We ran band alignment in G0W0 (on r2SCAN's bands) on the (110) surface of MgIn2O4 (Imma) and found that its G₀W₀ ionisation potential (IP) is 7.48 eV, its EA (G0W0) is 3.92 eV, its CBM energy above the H⁺/H₂ redox level at pH 7 (G₀W₀) is 0.11 eV, its G0W0 driving force for oxygen evolution at pH 7 is 2.23 eV and its limiting overpotential available for splitting neutral water at the most stable facet from one-shot GW is 0.11 eV.
We ran HSEsol on Cd23Mg8PbSe32 (P-42m, no. 111) and found that its calculated band-gap energy (incl. SOC) is 1.23 eV, its crystallographic density Dx is 5.16 g cm⁻³ and its energy relative to competing phases is 23 meV atom⁻¹.